Calculated properties

Zn4PdMg5 (P4/mmm); r²SCAN; D(E_F) 0.28 per eV per atom
K2BaS2O8 (R-3m); r²SCAN; average volume of potassium atoms by Bader partitioning 18.2 Å^3; average volume of barium atoms by Bader partitioning 23.4 Å^3; average volume of sulfur atoms by Bader partitioning 3.5 Å^3; average volume of oxygen atoms by Bader partitioning 15.4 Å^3
ErYMgS4 (Imma); HSE06 (remark: 4f levels left out); calculated E_g^dir 2.78 eV
Cu2SeF (C2/m); r²SCAN; 450 nm reflectance 13 %; 550 nm reflectance 22 %; 633 nm reflectance 34 %; 650 nm reflectance 36 %
Cr2TiTe4 (C2/m); r²SCAN+rVV10; elastic constant C44 41.0 GPa; elastic constant C55 34.7 GPa; elastic constant C66 38.6 GPa; elastic constant C15 -7.3 GPa; elastic constant C25 5.7 GPa; elastic constant C35 9.8 GPa
InRuLa2C (P4/mmm); r²SCAN; average volume of lanthanum atoms by Bader partitioning 22.9 Å^3; average volume of ruthenium atoms by Bader partitioning 24.6 Å^3; average volume of indium atoms by Bader partitioning 32.5 Å^3; average volume of carbon atoms by Bader partitioning 13.2 Å^3
Cu4Rh2Ca (I4/mmm); r²SCAN; interband contribution to ε_2 at 0.5 eV 78; interband contribution to ε_2 at 0.75 eV 50; interband contribution to ε_2 at 1 eV 31; interband contribution to ε_2 at 1.25 eV 23; interband contribution to ε_2 at 1.5 eV 22; interband contribution to ε_2 at 2 eV 17
Bi3Mg4Na (R-3m); r²SCAN+rVV10; V_zz(Na) -0.042 ×10²¹ V/m²; electric field gradient asymmetry η at the sodium nucleus 0.00; magnitude of the Na quadrupole coupling constant 0.106 MHz; highest ν_NQR(Na) 0.053 MHz